Simulation summary

crystal, case, method, length of the Ge–N bond to the leaving group [angstrom], unsigned wavenumber of the imaginary mode [cm-1]
fourth transition state in the aqueous cleavage of the Ge-N bond of GeF3-NHGe(OH)3 (a cluster model of the oxidised surface of a nitride of Ge) by OH⁻, "3 further explicit waters, etchant at 1 mol/L, associative path; at this point: 2 H transfers", B3LYP-D4/C-PCM, 1.983, 1094